crystal  system  theory  remark  calculated mean energy of the lowest Ge p level in the gap (above the valence band edge) [eV]  calculated bottom of the lowest Ge p level in the gap (above the valence band edge) [eV]  calculated top of the lowest Ge p level in the gap (above the valence band edge) [eV]  filling of the lowest Ge p level in the gap [%]  share on Ge of the lowest Ge p level in the gap [%]
4H-SiC:Ge (P63mc, [Ge] = 1.3×10²¹ cm⁻³, 2.78% of C sites)  ordered neutral k-site dopants, 4 Si neighbors, undoped-host lattice (r2SCAN), site sym. 3m, w/o SOC  HSE06 on r2SCAN geometries  not checked against measurements; another form is close in energy, and other methods may prefer it; the valence band edge is ill-defined  0.070  0.010  0.090  100  26